DFT results

[DFT-PBEsol] Hf8FeCoZn2 [I4/mmm]: polycrystalline transverse sound velocity = 2.154 km/s, Debye temperature ΘD from the average sound velocity = 273.4 K
[DFT-PBEsol] ScAl2Ga2N5 [Imm2] (remark: without LO-TO splitting): top zone-centre optical mode = 778 cm-1
[PBEsol+DMFT] Y2Cr3Al [R-3m]: largest local d moment surviving at long times in the paramagnet = 1.206 Bohr magnetons, max. instantaneous d moment = 2.440 Bohr magnetons, quasiparticle mass enhancement = 1.882
[DFT-r2SCAN] cubic antiperovskite Ba3SnO, uniaxial [001] strain of +3%: lowest ω_opt(Γ) (< 0 if imaginary) = 39.88 cm-1
[PET-OMat-S (machine-learned potential)] YFeNi4 [F-43m]: lowest ω_opt(Γ) (< 0 if imaginary) = 88.25 cm-1
[BEEF-vdW] Nb2TaC2 [C2/c]: computed VBM–CBM gap = 0.00 eV
[DFT-r2SCAN] cadmium silicon diarsenide (CdSiAs2) [Pmn21] (remark: doubtful: it includes the strain energy of another functional's geometry): energy per atom referenced to the I-42d atomic arrangement = 92.06 meV per atom
[DFT-HSE06] MgSc2GeN4 [I-42m], uniaxial [100] strain of -1%: volume = 13.2 A^3/atom
[optPBE-vdW] TaTiWMo5 [I4mm]: volume = 16.2 A^3/atom
[DFT-PBEsol] Pb4ZnSeTe4 [Cm]: K0 = 20 GPa
[PBEsol+SOC] NiAg [Pmma]: computed VBM–CBM gap = 0.00 eV
[PET-OMAD-S+D3(BJ) (machine-learned potential)] Sr3Ca3As4Bi2 [P-62m]: stiffness matrix element C44 = 30.14 GPa, isotropic Poisson ratio (VRH) = 0.273, longitudinal sound velocity vl (polycrystalline) = 3.772 km/s, polycrystalline transverse sound velocity = 2.107 km/s, Debye temperature ΘD from the average sound velocity = 227.2 K
[DFT-r2SCAN] Nb7Co [Im-3m]: ρ = 8.609 g/cm^3, mean distance to the closest neighbouring atom = 2.811 Å, lattice constant a = 6.492 Å, mean distance d_avg of the 8 nearest atoms from the Nb site = 2.811 Å
[PET-OMAD-S (machine-learned potential)] Rh3Cu2 [R-3m]: stiffness matrix element C44 = 89.46 GPa, isotropic Poisson ratio (VRH) = 0.289, longitudinal sound velocity vl (polycrystalline) = 5.783 km/s, polycrystalline transverse sound velocity = 3.151 km/s, Debye temperature ΘD from the average sound velocity = 447.4 K
[SevenNet-l3i5+D3(BJ) (machine-learned potential)] Cu8SiGe3S12 [P1]: volume = 18.0 A^3/atom
[r²SCAN+rVV10] Ag4IrNiAl6 [P4mm]: volume = 15.0 A^3/atom
[DFT-PBEsol] LuCu6S8 [Fm-3m]: average DOS within approximately ±0.4 eV of the Fermi level = 0.344 states/eV per atom, Voigt–Reuss–Hill shear modulus = 14.62 GPa, isotropic Young's modulus in the Voigt–Reuss–Hill (VRH) scheme = 41.14 GPa, stiffness matrix element C11 = 99.20 GPa, stiffness matrix element C12 = 61.48 GPa, stiffness matrix element C44 = 12.31 GPa
[DFT-PBEsol] PtGa2SnO6 [R3]: lowest ω_opt(Γ) (< 0 if imaginary) = -108.0 cm-1
[DFT (LDA)] Ba2ZnAl [Imm2]: volume = 29.3 A^3/atom
[DFT-r2SCAN] Sc8AsP5Se2 [Immm]: volume = 19.4 A^3/atom
[DFT-r2SCAN] Cu2CdSiSSe3 [Cm]: computed VBM–CBM gap = 0.92 eV
[DFT-PBEsol] BaRu2SnO6 [P4/mmm] (remark: doubtful): ΔEf = -1.42 eV per atom
[DFT-PBEsol] Au5Al [P4/mmm], biaxial ε∥ = -0.8%, (001) plane: volume = 16.6 A^3/atom
[SevenNet-0 (machine-learned potential)] iron distannide (FeSn2) [Fmmm]: ΔEf = -0.04 eV per atom